Calculated properties

Crystal, System, Method, Remark, Result
an O vacancy with added NH near the interface of SiO2 on the polar faces of 4H-SiC (model 3), "0.8 Å into the amorphous SiO2 from interface 1, the Si face, (0001), of 4H-SiC against SiO2", hybrid DFT (HSE06), one site in one model; the passivant doesn't stay bonded at the defect; its rebonding leaves an atom further out short of a bond, "net spin magnetic moment in charge state -1 1 Bohr magnetons; maximum Hirshfeld spin moment on a single atom (Si), charge state -1 0.55 Bohr magnetons"
one S atom on freestanding h-BN monolayer with a Stone–Thrower–Wales defect, "the relaxed defect's two sides differ, and one is called the upper, at the transition state for passing through", r2SCAN+rVV10, bonds of the sheet break open; new bonds form within the sheet; leaves out a step that changes one of the sheet's bonds; the atom heals the defect, total magnetic moment 0.00 Bohr magnetons
interstitial H near the interfaces of the Si(001)/SiO2/Hf0.5Zr0.5O2 stack, "0.7 Å into the amorphous SiO2 from interface 2, the first interface of SiO2 with Hf0.5Zr0.5O2, bonded to 1 O at charge +1, bonded to 1 Hf at charge -1", hybrid DFT (HSE06), "one site in one model; the H stays a proton, with its electrons on the stack's own atoms", "net spin magnetic moment in charge state 0 1 Bohr magnetons; H–O bond length, the shortest bond of the H atom, in charge state 0 0.995 Å; atomic charge of H in the intrinsic atomic orbital basis, charge state 0 0.34 e; maximum Hirshfeld spin moment on a single atom (Si), charge state 0 0.47 Bohr magnetons"
vacant O site near the interface of orthorhombic-phase Hf0.5Zr0.5O2(100) on amorphous Al2O3, "0.1 Å into the amorphous Al2O3 from interface 2, at a site bonded to 2 Al + 1 Hf + 1 Zr", hybrid DFT (HSE06), one site in one model, "net spin magnetic moment in charge state -1 1 Bohr magnetons; shortest Al-Al distance across the vacancy in charge state -1 2.92 Å; maximum Hirshfeld spin moment on a single atom (Zr), charge state -1 0.56 Bohr magnetons"
V_O near the a-La2O3/a-SiO2 interface, "3.1 Å into the amorphous La2O3 from interface 1, at a site bonded to 4 La", hybrid DFT (HSE06), one site in one model, "net spin magnetic moment in charge state +1 1 Bohr magnetons; shortest La-La distance across the vacancy in charge state +1 3.92 Å; maximum Hirshfeld spin moment on a single atom (La), charge state +1 0.32 Bohr magnetons"
near-interfacial H_i defect in the SiO2-on-Si(001) structure (model #2), "0.1 Å into the Si from interface 1, bonded to 2 Si at charge +1, bonded to 1 Si at charge -1", hybrid DFT (HSE06), one site in one model; its rebonding leaves an atom further out short of a bond, "net spin magnetic moment in charge state -1 0.00 Bohr magnetons; H–Si bond length, the shortest bond of the H atom, in charge state -1 1.536 Å; atomic charge of H in the intrinsic atomic orbital basis, charge state -1 -0.19 e"
germanium vacancy close to the interface between SiO2 and Si0.5Ge0.5(001) strained to the Si lattice constant, "4.9 Å into the Si0.5Ge0.5 from interface 2, at a site bonded to 2 Ge + 2 Si", hybrid DFT (HSE06), one site in one model, "net spin magnetic moment in charge state +1 1 Bohr magnetons; shortest Ge-Ge distance across the vacancy in charge state +1 2.90 Å; maximum Hirshfeld spin moment on a single atom (Si), charge state +1 0.46 Bohr magnetons"
V_O with added F near the a-Hf0.5Zr0.5O2/a-SiO2 interface, 0.3 Å into the amorphous Hf0.5Zr0.5O2 from interface 1, hybrid DFT (HSE06), one site in one model; its depth differs with its charge, "net spin magnetic moment in charge state -1 0.00 Bohr magnetons; F–Zr bond length, the shortest bond of the F atom, in charge state -1 2.103 Å; atomic charge of F in the intrinsic atomic orbital basis, charge state -1 -0.48 e"
gallium vacancy near the interface of SiO2 with the two polar faces of Al0.25Ga0.75N, "0.8 Å into the Al0.25Ga0.75N from interface 1, the metal face, (0001), of Al0.25Ga0.75N against SiO2, at a site bonded to 3 N + 1 O", hybrid DFT (HSE06), one site in one model, "net spin magnetic moment in charge state -2 1 Bohr magnetons; shortest distance between neighboring atoms across the vacancy, O-N, charge state -2 2.72 Å; maximum Hirshfeld spin moment on a single atom (N), charge state -2 0.74 Bohr magnetons"
N replacing O near the interface between an Al2SiO5 overlayer and GaN(0001), "0.8 Å into the amorphous Al2SiO5 from interface 1, the Ga face, (0001), of GaN against Al2SiO5, at a site bonded to 2 Al + 1 Ga", hybrid DFT (HSE06), one site in one model, "net spin magnetic moment in charge state +3 2 Bohr magnetons; N–O bond length, the shortest bond of the N atom, in charge state +3 1.236 Å; atomic charge of N in the intrinsic atomic orbital basis, charge state +3 -0.13 e; maximum Hirshfeld spin moment on a single atom (N), charge state +3 0.99 Bohr magnetons"
N on Te's site beside N on Te's site in the same plane in free-standing monolayer 2H-MoTe2, -, hybrid DFT (HSE06), "such sites, shapes and spins missed their lab check", "M_tot (spin only, q = +1) 1 Bohr magnetons; M_tot (spin only, q = 0) 0.0 Bohr magnetons; M_tot (spin only, q = -1) 1 Bohr magnetons; M_tot (spin only, q = -2) 0.0 Bohr magnetons"
oxygen interstitial close to the amorphous HfO2/amorphous In2O3 interface, "2.3 Å into the amorphous In2O3 from interface 2, bonded to 1 In + 1 O at charge +2, bonded to 3 In at charge -2", hybrid DFT (HSE06), one site in one model, "net spin magnetic moment in charge state 0 0.00 Bohr magnetons; minimum bond length at the O atom (O–O bond), charge state 0 1.462 Å; atomic charge of O in the intrinsic atomic orbital basis, charge state 0 -0.45 e"
interstitial H near the interface of Si3N4 on the polar faces of Al0.25Ga0.75N, "0.1 Å into the amorphous Si3N4 from interface 2, the N face, (000-1), of Al0.25Ga0.75N against Si3N4, bonded to 1 N at charge +1, bonded to 1 Si at charge -1", hybrid DFT (HSE06), one site in one model; its depth differs with its charge, "net spin magnetic moment in charge state -1 0.00 Bohr magnetons; H–Si bond length, the shortest bond of the H atom, in charge state -1 1.476 Å; atomic charge of H in the intrinsic atomic orbital basis, charge state -1 -0.15 e"
complex of hydrogen with silicon-site nitrogen close to where HfO2 meets (001)-oriented Si, "1.8 Å into the Si from interface 1, the upper (001) face of Si against HfO2", hybrid DFT (HSE06), one site in one model; the passivant doesn't stay bonded at the defect, "net spin magnetic moment in charge state -1 1 Bohr magnetons; maximum Hirshfeld spin moment on a single atom (Si), charge state -1 0.50 Bohr magnetons"
nitrogen vacancy (V_N) in the vicinity of the Al2O3/Al0.25Ga0.75N(0001) interface, "0.9 Å into the Al0.25Ga0.75N from interface 2, the N face, (000-1), of Al0.25Ga0.75N against Al2O3, at a site bonded to 1 Al + 3 Ga", hybrid DFT (HSE06), one site in one model, "net spin magnetic moment in charge state +2 1 Bohr magnetons; shortest Ga-Ga distance across the vacancy in charge state +2 3.47 Å; maximum Hirshfeld spin moment on a single atom (Ga), charge state +2 0.19 Bohr magnetons"
near-interface V_O plus F for Al2O3 on Ga-terminated GaAs(001), "0.1 Å into the amorphous Al2O3 from interface 1, the upper cation-terminated (001) face of GaAs against Al2O3", hybrid DFT (HSE06), one site in one model, "net spin magnetic moment in charge state -1 0.00 Bohr magnetons; F–Al bond length, the shortest bond of the F atom, in charge state -1 1.729 Å; atomic charge of F in the intrinsic atomic orbital basis, charge state -1 -0.50 e"
O dangling bond (backed by one Si) with added H near the interface of amorphous SiO2 on monolayer MoS2, 3.4 Å into the amorphous SiO2 from interface 2, HSE06+D3(BJ), one site in one model, net spin magnetic moment in charge state 0 0.00 Bohr magnetons
near-interface Mo vacancy in the amorphous HfO2/monolayer MoS2 stack, "3.0 Å into the monolayer MoS2 from interface 1, at a site bonded to 6 S", HSE06+D3(BJ), one site in one model, net spin magnetic moment in charge state +4 0.00 Bohr magnetons; shortest S-S distance across the vacancy in charge state +4 2.08 Å
vacant O site near the interface of orthorhombic-phase HfO2(100) on amorphous SiO2, "5.8 Å into the orthorhombic HfO2 from interface 1, at a site bonded to 3 Hf", hybrid DFT (HSE06), one site in one model, net spin magnetic moment in charge state -2 0.00 Bohr magnetons; shortest Hf-Hf distance across the vacancy in charge state -2 3.26 Å
Ga_Hf near the a-HfO2/a-In3GaZn2O8 interface, "2.0 Å into the amorphous HfO2 from interface 2, at a site bonded to 7 O", hybrid DFT (HSE06), one site in one model, "net spin magnetic moment in charge state 0 1 Bohr magnetons; Ga–O bond length, the shortest bond of the Ga atom, in charge state 0 1.901 Å; atomic charge of Ga in the intrinsic atomic orbital basis, charge state 0 1.06 e; maximum Hirshfeld spin moment on a single atom (O), charge state 0 0.78 Bohr magnetons"
N on O's site near the interface of amorphous Al2O3 on amorphous InGaZnO4, "2.7 Å into the amorphous InGaZnO4 from interface 2, at a site bonded to 1 Ga + 2 In + 1 Zn", hybrid DFT (HSE06), one site in one model; the defect moves or rebonds away from this site, "net spin magnetic moment in charge state +5 0.00 Bohr magnetons; N–O bond length, the shortest bond of the N atom, in charge state +5 1.220 Å; atomic charge of N in the intrinsic atomic orbital basis, charge state +5 0.39 e"
interstitial H near the interface of Al2O3 on cation-terminated In0.5Ga0.5As(001), "4.4 Å into the amorphous Al2O3 from interface 1, the upper cation-terminated (001) face of In0.5Ga0.5As against Al2O3, bonded to 1 O at charge +1, bonded to 1 Al at charge -1", hybrid DFT (HSE06), one site in one model; its depth differs with its charge, "net spin magnetic moment in charge state +1 0.00 Bohr magnetons; H–O bond length, the shortest bond of the H atom, in charge state +1 0.977 Å; atomic charge of H in the intrinsic atomic orbital basis, charge state +1 0.39 e"
Se vacancy with added F near the interface of amorphous Al2O3 on monolayer WSe2, 1.6 Å into the monolayer WSe2 from interface 1, HSE06+D3(BJ), one site in one model, "net spin magnetic moment in charge state +1 0.00 Bohr magnetons; F–W bond length, the shortest bond of the F atom, in charge state +1 2.227 Å; atomic charge of F in the intrinsic atomic orbital basis, charge state +1 -0.49 e"
"one Se atom on free-standing monolayer 1H-WS2 with two S vacancies, one in each face and as close as they can be", at the transition state for passing through, HSE06-D3(BJ) on r2SCAN+rVV10 geometries, bonds of the sheet break open, total magnetic moment 2 Bohr magnetons; calculated zone-center energy gap in a periodic sheet of 79 atoms 1.40 eV